DFT results

atomic O adsorbed on Ru(10-15) precovered with 5.9 C2H5 per nm², 1.35 nm² cell; rev-vdW-DF2 (remark: the layer rearranges into a lower form than its reference; the search may have missed a lower arrangement of the layer); net Bader charge on the adsorbate: -0.84 e; work function change on adsorption: 0.13 eV; highest harmonic wavenumber of the adsorbate: 548 cm-1